Computed values

* orthorhombic tantalum niobium nitride (TaNb3N4) (Pmm2, #25), Va_{Nb}⁰ center (site 1 of 3), periodic cell with 32 atoms: PBEsol (remark: doubtful) net spin moment of the cell 0.219 μB, largest spin moment on one atom 0.023 μB